Computed values

When SnSr₄NaSe₄ (I4̄, #82) is calculated with r2SCAN, the bulk modulus B0 is 37 GPa.

We ran r2SCAN on Pt₃Co₂Mo₂Nb₈ (Pm, #6) and found that its bulk modulus B0 is 222 GPa.

When CuLiO₂ (Cmcm, #63) is calculated with r2SCAN+U, the bulk modulus B0 is 95 GPa.

When MgNaK₃Cl₆ (R3̄c, #167) is calculated with r2SCAN+rVV10, the bulk modulus B0 is 24 GPa.

We ran PBEsol on BiAs₃O₆ (P4₃32, #212) and found that its bulk modulus B0 is 15 GPa.

When AlReSi (I4mm, #107) is calculated with r2SCAN, the bulk modulus B0 is 224 GPa.

We ran r2SCAN+rVV10 on PdLiF₆ (R3̄, #148) and found that its bulk modulus B0 is 36 GPa.

When Cu₂Os₅Hf₆Li₂Sb₆ (C2, #5) is calculated with r2SCAN, the bulk modulus B0 is 156 GPa.

When W₂Ag₂O₇ (Fd3̄m, #227) is calculated with r2SCAN, the bulk modulus B0 is 184 GPa.

When Sn₈AuCo₁₅Mn₈ (F4̄3m, #216) is calculated with r2SCAN, the bulk modulus B0 is 168 GPa.

We ran r2SCAN on Al₃Na₃K₆H₄F₁₄ (Immm, #71) and found that its bulk modulus B0 is 47 GPa.

When In₂Cs₃Sb₃ (Cmcm, #63) is calculated with r2SCAN, the bulk modulus B0 is 15 GPa.

We ran r2SCAN on BiAgBa₂O₆ (Fm3̄m, #225) and found that its bulk modulus B0 is 119 GPa.

We ran r2SCAN on In₁₀Ca₉Si₁₂O₄₈ (F222, #22) and found that its bulk modulus B0 is 141 GPa.

We ran r2SCAN on Ga₂MgSiP₄ (I4̄, #82) and found that its bulk modulus B0 is 83 GPa.

When Lu₃SeS (P4/nmm, #129) is calculated with r2SCAN+D4, the bulk modulus B0 is 83 GPa.

When Ta3Pd2S6 (P63/mmc) is calculated with r2SCAN, the bulk modulus B0 is 107 GPa.

We ran r2SCAN on AuFe₈B₈ (Pmmn, #59) and found that its bulk modulus B0 is 233 GPa.

When Ba₃SbTe (P3m1, #156) is calculated with r2SCAN+rVV10, the bulk modulus B0 is 11 GPa.

When In₄GaO₁₀P (P1̄, #2) is calculated with r2SCAN, the bulk modulus B0 is 103 GPa.

When YAl2 (P63/mmc) is calculated with r2SCAN, the bulk modulus B0 is 85 GPa. When YAl2 (Fd-3m) is measured, the bulk modulus is 80 GPa.

We ran PBEsol on V₅₃Th (Pm3̄m, #221) and found that its bulk modulus B0 is 191 GPa.

We ran r2SCAN on GaTc₃Tb₂ (R3̄m, #166) and found that its bulk modulus B0 is 152 GPa.

We ran r2SCAN on RuCoSi₂ (P2₁, #4) and found that its bulk modulus B0 is 221 GPa.

When CoFe₅HfSc₂ (R3̄m, #166) is calculated with r2SCAN, the bulk modulus B0 is 134 GPa.

When Ag₂SiTe₃ (Cc, #9) is calculated with r2SCAN, the bulk modulus B0 is 42 GPa.

When NbAsO₅ (P1̄, #2) is calculated with r2SCAN, the bulk modulus B0 is 152 GPa.

When Zr₂Mg₃S₅ (P6₃/mmc, #194) is calculated with r2SCAN, the bulk modulus B0 is 103 GPa.

When Cu₅Si (C2/m, #12) is calculated with r2SCAN, the bulk modulus B0 is 164 GPa.

We ran r2SCAN+U on O3-type CoNaO₂ and found that its bulk modulus B0 is 159 GPa.

We ran r2SCAN on LiSi₂N₃ (Cc, #9) and found that its bulk modulus B0 is 178 GPa.

When Cs4ZrTiAs4 (I222) is calculated with r2SCAN, the bulk modulus B0 is 20 GPa.